## monoclinic Li2YScTe4 [P2/m, no. 10]
r2SCAN meta-GGA results
bandgap (r2SCAN, SOC not included): 1.02 eV